formula; space group; functional; electron mean free path λ at 300 K (r2SCAN, with any SOC correction) [nm]; phonon-limited electrical resistivity at 300 K (r2SCAN, including any spin-orbit correction) [μΩ·cm]
trigonal Ca4YScN4; No. 156; phonons alone in r2SCAN, at 300 K; 52.9; 8.63
rhombohedral Mg2AlB4O; No. 166; phonons alone in r2SCAN, at 300 K; 66.6; 6.05
orthorhombic La3GeSe2; No. 71; phonons alone in r2SCAN, at 300 K; 10.2; 26.41
orthorhombic nickel germanide; No. 62; phonons alone in r2SCAN, at 300 K; 12.9; 10.98